Computed values

Formula & System & Functional & Remark & Result \\
\hline
amorphous Hf49Si26La25 oxide & - & r²SCAN+rVV10 & a learned potential made the glass & mass density (ρ) 6.835 g/cm3; elastic modulus (E) 104.045 GPa; cation coordination number (mean) 5.904; mean bond length 2.141 Å; formation energy -3.558 eV/atom \\
non-crystalline Bi–Ta–Te–O (14 at.% Bi, 4.2 at.% Ta, 16.8 at.% Te and 65 at.% O) & - & r²SCAN+rVV10 & a learned potential made the glass & phonon heat capacity Cv(500 K) in the harmonic approximation 0.332 J/g·K; phonon heat capacity Cv(600 K) in the harmonic approximation 0.340 J/g·K \\
non-crystalline Si–Al–O–N (23.6 at.% Si, 16.4 at.% Al, 36.6 at.% O and 23.4 at.% N) & - & a learned potential & - & mass density (ρ) 2.790 g/cm3; atomic density (N) 83.259 atoms/nm³; mean coordination number (CN) of cations 4.114 \\
amorphous Hf48Y20Al17La15 oxynitride with 50% N & - & r²SCAN+rVV10 & a learned potential made the glass & average Al Born effective charge Z* 2.71 e; average Hf Born effective charge Z* 4.41 e; average La Born effective charge Z* 4.24 e; average N Born effective charge Z* -3.12 e; average O Born effective charge Z* -2.58 e; average Y Born effective charge Z* 3.78 e \\
non-crystalline Si–O–N (36.2 at.% Si, 46.6 at.% O and 17.2 at.% N) & - & r²SCAN+rVV10 & a learned potential made the glass & optical dielectric constant 2.62; static relative permittivity 5.04 \\
amorphous Zr60Nb40 oxide & - & r²SCAN+rVV10 & a learned potential made the glass & phonon heat capacity Cv(500 K) in the harmonic approximation 0.558 J/g·K; phonon heat capacity Cv(600 K) in the harmonic approximation 0.577 J/g·K \\
non-crystalline Si–Al–O–N (26.8 at.% Si, 8.5 at.% Al, 61.5 at.% O and 3.2 at.% N) & - & r²SCAN+rVV10 & a learned potential made the glass; this method failed its lab check; its conductivities tend to be low & Allen-Feldman thermal conductivity at 100 K 0.451 W m-1 K-1; Allen-Feldman thermal conductivity at 150 K 0.641 W m-1 K-1; Allen-Feldman thermal conductivity at 200 K 0.776 W m-1 K-1; Allen-Feldman thermal conductivity at 250 K 0.874 W m-1 K-1; Allen-Feldman thermal conductivity at 400 K 1.05 W m-1 K-1; Allen-Feldman thermal conductivity at 500 K 1.11 W m-1 K-1 \\
amorphous Ge50In20Te30 & - & r²SCAN+rVV10 & a learned potential made the glass & phonon heat capacity Cv(500 K) in the harmonic approximation 0.252 J/g·K; phonon heat capacity Cv(600 K) in the harmonic approximation 0.253 J/g·K \\
non-crystalline In–W–Mg–O (26.5 at.% In, 6 at.% W, 4.9 at.% Mg and 62.6 at.% O) & - & r²SCAN+rVV10 & a learned potential made the glass & optical dielectric constant 4.27; static relative permittivity 16.3 \\
amorphous In34Sn29Zn29Zr8 oxide & - & r²SCAN+rVV10 & a learned potential made the glass & minimum thermal conductivity κ_min at 300 K from the Cahill model 0.95 W m-1 K-1; Cahill-Pohl minimum thermal conductivity at high temperature 1.1 W m-1 K-1; compressional wave velocity 5.24 km/s; transverse acoustic velocity 2.58 km/s \\
non-crystalline Si–Y–Al–O–N (22.7 at.% Si, 13.7 at.% Y, 2.7 at.% Al, 42.6 at.% O and 18.3 at.% N) & - & a learned potential & - & mass density (ρ) 3.688 g/cm3; atomic density (N) 77.509 atoms/nm³; mean coordination number (CN) of cations 4.930 \\
a-FeCoNb (atomic ratio Fe:Co:Nb = 71:18:11) & - & DFT (r2SCAN) & a learned potential made the glass; some cells are partly ordered; this method failed its lab check & vibrational thermal conductivity κ_vib (300 K) 0.93 W m-1 K-1 \\
non-crystalline Si–Y–O–N (29.6 at.% Si, 11.5 at.% Y, 23.5 at.% O and 35.3 at.% N) & - & r²SCAN+rVV10 & a learned potential made the glass & phonon heat capacity Cv(500 K) in the harmonic approximation 0.738 J/g·K; phonon heat capacity Cv(600 K) in the harmonic approximation 0.782 J/g·K \\
non-crystalline Zr₂Al₂O₇ & In_Al & hybrid DFT (HSE06) & this method missed its lab check; a learned potential made the glass & spread (1σ) across sites of the vertical defect level above Ev for charge -1 to 0 0.35 eV; spread (1σ) across sites of the vertical defect level above Ev for charge -2 to -1 0.61 eV \\
non-crystalline Ge₅Te₃Se₂ & - & r²SCAN+rVV10 & a learned potential made the glass; its conductivities tend to be high & minimum thermal conductivity κ_min at 300 K from the Cahill model 0.34 W m-1 K-1; Cahill-Pohl minimum thermal conductivity at high temperature 0.34 W m-1 K-1; compressional wave velocity 2.74 km/s; transverse acoustic velocity 1.51 km/s \\
non-crystalline InGeSbSe (atomic ratio In:Ge:Sb:Se = 16:25:11:48) & - & r²SCAN+rVV10 & a learned potential made the glass; this method failed its lab check; its conductivities tend to be low & Allen-Feldman thermal conductivity at 100 K 0.175 W m-1 K-1; Allen-Feldman thermal conductivity at 150 K 0.188 W m-1 K-1; Allen-Feldman thermal conductivity at 200 K 0.193 W m-1 K-1; Allen-Feldman thermal conductivity at 250 K 0.196 W m-1 K-1; Allen-Feldman thermal conductivity at 400 K 0.199 W m-1 K-1; Allen-Feldman thermal conductivity at 500 K 0.199 W m-1 K-1 \\
non-crystalline GeTeSe (atomic ratio Ge:Te:Se = 34:34:32) & - & r²SCAN with HSE06's shift & a learned potential made the glass & real part of the refractive index at 1550 nm 3.383 \\
amorphous Al38Zr35Si27 oxide & - & r²SCAN+rVV10 & a learned potential made the glass & average Al Born effective charge Z* 2.89 e; average O Born effective charge Z* -2.02 e; average Si Born effective charge Z* 3.38 e; average Zr Born effective charge Z* 4.69 e \\
non-crystalline BN (density 2.735 g/cm³) & - & r²SCAN+rVV10 & a learned potential made the glass; this method failed its lab check; its conductivities tend to be low & κ at 300 K in the Allen-Feldman model 1.93 W m-1 K-1; heat diffusivity at 300 K 0.864 mm²/s \\
non-crystalline Zn–Ge–Al–O (29.1 at.% Zn, 12.1 at.% Ge, 2.2 at.% Al and 56.6 at.% O) & - & r²SCAN+rVV10 & a learned potential made the glass; this method failed its lab check; its conductivities tend to be low & Allen-Feldman thermal conductivity at 600 K 0.814 W m-1 K-1 \\
non-crystalline B–Ca–O (28.7 at.% B, 14.1 at.% Ca and 57.2 at.% O) & - & r²SCAN+rVV10 & a learned potential made the glass; this method failed its lab check; its conductivities tend to be low & Allen-Feldman thermal conductivity at 100 K 0.415 W m-1 K-1; Allen-Feldman thermal conductivity at 150 K 0.547 W m-1 K-1; Allen-Feldman thermal conductivity at 200 K 0.631 W m-1 K-1; Allen-Feldman thermal conductivity at 250 K 0.692 W m-1 K-1; Allen-Feldman thermal conductivity at 400 K 0.808 W m-1 K-1; Allen-Feldman thermal conductivity at 500 K 0.856 W m-1 K-1 \\
amorphous Ge12Sb11Te72Se5 & - & r²SCAN+rVV10 & a learned potential made the glass; its conductivities tend to be high & minimum thermal conductivity κ_min at 300 K from the Cahill model 0.24 W m-1 K-1; Cahill-Pohl minimum thermal conductivity at high temperature 0.24 W m-1 K-1; compressional wave velocity 2.20 km/s; transverse acoustic velocity 1.20 km/s \\
amorphous Si84Sc16 oxynitride with 35% N & - & a learned potential & - & mass density (ρ) 2.766 g/cm3; atomic density (N) 78.651 atoms/nm³; mean coordination number (CN) of cations 4.227 \\
non-crystalline Hf–Ti–O (28.3 at.% Hf, 5 at.% Ti and 66.7 at.% O) & - & r²SCAN+rVV10 & a learned potential made the glass; this method failed its lab check; its conductivities tend to be low & Allen-Feldman thermal conductivity at 600 K 1.04 W m-1 K-1 \\
amorphous B49Sr27Si24 oxide & - & r²SCAN+rVV10 & a learned potential made the glass & mean bond length 1.982 Å; formation energy -2.881 eV/atom \\
non-crystalline Pb–Ge–Bi–Nb–O (16.6 at.% Pb, 9.9 at.% Ge, 8.3 at.% Bi, 4.7 at.% Nb and 60.6 at.% O) & - & r²SCAN+rVV10 & a learned potential made the glass & optical dielectric constant 4.49; static relative permittivity 20.9 \\
amorphous Si35Sr24Ti22Al19 oxide & - & r²SCAN+rVV10 & a learned potential made the glass & minimum thermal conductivity κ_min at 300 K from the Cahill model 0.95 W m-1 K-1; Cahill-Pohl minimum thermal conductivity at high temperature 1.1 W m-1 K-1; compressional wave velocity 5.34 km/s; transverse acoustic velocity 2.88 km/s \\
non-crystalline Al–Si–Ba–O–N (31.8 at.% Al, 7.7 at.% Si, 3.4 at.% Ba, 37.6 at.% O and 19.4 at.% N) & - & r²SCAN+rVV10 & a learned potential made the glass & phonon heat capacity Cv(500 K) in the harmonic approximation 0.850 J/g·K; phonon heat capacity Cv(600 K) in the harmonic approximation 0.897 J/g·K \\
a-NiTaBP (atomic ratio Ni:Ta:B:P = 44:31:18:7) & - & DFT (r2SCAN) & a learned potential made the glass & mass density (ρ) 11.8 g/cm3 \\
a-ZrY (atomic ratio Zr:Y = 61:39) & - & DFT (r2SCAN) & a learned potential made the glass; some cells are partly ordered & phonon heat capacity Cv(500 K) in the harmonic approximation 0.273 J/g·K; phonon heat capacity Cv(600 K) in the harmonic approximation 0.274 J/g·K \\
amorphous Ge30As5Se65 & - & r²SCAN+rVV10 & a learned potential made the glass & optical dielectric constant 6.59; static relative permittivity 9.17 \\
non-crystalline Al–Sc–O–N (35.3 at.% Al, 6.2 at.% Sc, 50.9 at.% O and 7.6 at.% N) & - & r²SCAN+rVV10 & a learned potential made the glass & optical dielectric constant 3.24; static relative permittivity 10.5 \\